Simulation summary

* SrCaTl₁₄ (space group P-6m2): r²SCAN formation energy from the elements -0.14 eV atom⁻¹
* NaMgPd₂ (space group P4/mmm): r²SCAN cell volume per atom 17.0 A^3/atom
* Na4LiMg2AlF12 (space group P-1): r²SCAN formation energy from the elements -3.46 eV atom⁻¹
* Pb₃GeS₄ (space group P2₁3): HSE theoretical Eg^dir 1.82 eV
* Ba3Al4Ge4 (space group Immm): r²SCAN density ρ 4.82 g/cm³, ΔE vs. competing phases 219 meV/atom, atomisation energy per atom 3.59 eV atom⁻¹, DOS(EF) 0.41 per eV per atom
* high-temperature tetragonal NbO(PO₄): r²SCAN formation energy from the elements -2.66 eV atom⁻¹
* Na₂Ti(BO₃)₂ (space group R-3): r2SCAN, averaged at 300 K direction-averaged hole mass 6.70 m0
* AsF3 (space group Pna21): G0W0@r2SCAN min. Eg^dir (G0W0, r2SCAN start) 9.93 eV, r2SCAN-based G0W0 direct–fundamental gap difference 0.09 eV
* hexagonal Pd₂Ge: r²SCAN density ρ 10.50 g/cm³, atomisation energy per atom 4.55 eV atom⁻¹, DOS(EF) 0.21 per eV per atom; vs measured: density 10.69 g/cm³ (Fe2P type, X-ray density)
* chalcopyrite ZnGeAs2 (space group I-42d): r²SCAN formation energy from the elements -0.23 eV atom⁻¹; vs measured: formation enthalpy -73.2 kJ/mol
* HfTcSb (space group I4/mmm): PBEsol with the coupling to phonons Sommerfeld coefficient 5.43 mJ/(mol K²)
* ScAlCl6 (space group R3): r2SCAN+rVV10 density ρ 2.49 g/cm³, ΔE vs. competing phases 11 meV/atom, atomisation energy per atom 4.13 eV atom⁻¹
* NaZrO(PO₄) (space group C2/c): HSE theoretical band gap Eg 5.88 eV
* Ag4TeSe3S4 (space group P1): r²SCAN theoretical Eg^dir 1.13 eV
* LuCuSn (space group P63mc): GGA-PBEsol electron-phonon resistivity at 300 K along the direction of highest conductivity 12.85 uOhm cm, resistivity anisotropy ρ_max/ρ_min 3.07, phonon-limited electrical resistivity at 77 K from the Ziman formula 2.94 uOhm cm, phonon-limited (1/ρ)(dρ/dT) at T = 300 K 0.35 % per K, τ_Drude(300 K) 45.1 fs, PBEsol plasma energy 2.56 eV
* BaSrHfGeO₆ (space group Pmmm): r2SCAN+rVV10 cell volume per atom 12.7 A^3/atom
* Cd₃TeO₆ (space group R3): a calculation of effective masses (r2SCAN on HSE06's structure, without spin-orbit coupling) effective hole mass mh* along the direction of smallest mass 2.75 m0, maximum eigenvalue of the hole effective-mass tensor 5.13 m0, energy separation between the highest and second-highest valence bands at the VBM k-point 0.15 eV, smallest vertical gap to the next band up among states near the conduction band edge 4.18 eV, minimum splitting between the top two valence bands near the VBM 0.00 eV
* BiSbTeS₂ (space group R3m), start: r²SCAN: G0W0@r2SCAN min. Eg^dir (G0W0, r2SCAN start) 1.14 eV, r2SCAN-based G0W0 direct–fundamental gap difference 0.00 eV
* TlInI₂ (space group R-3m): HSE06+D3 theoretical band gap Eg 1.91 eV
* HgZnCl₄ (space group I-4): r2SCAN+D4 magnetic moment per atom 0.00 Bohr magnetons per atom
* Na₂PtAg₃ (space group R-3m): r²SCAN formation energy from the elements -0.15 eV atom⁻¹
* Ba₆PdPt (space group P312): r2SCAN, from the optical spectrum ħω_p (Drude) 1.95 eV
* CsPbClF₂ (space group I4mm): r2SCAN+rVV10 magnetic moment per atom 0.00 Bohr magnetons per atom
* MoO₃·H₂O (space group P2₁): r2SCAN, at 0 K, by one route Ps 35.4 μC cm⁻²